DFT results

amorphous SiO2 with 4.1 Si-CH3 per nm²; r²SCAN+rVV10 (remark: one small patch, and a learned potential made the glass; a thin slab's edges, which may be those of its other face); VBM vs. vacuum: -7.25 eV